First-principles data

When CHCHCHCH adsorbed on the Ru (0001) facet is calculated with rev-vdW-DF2, the shortest bond from adsorbate C to surface Ru is 2.06 Å, the shortest bond from adsorbate H to surface Ru is 2.00 Å, the longest C-H bond length within the adsorbate is 1.15 Å and the longest C-C bond length within the adsorbate is 1.46 Å.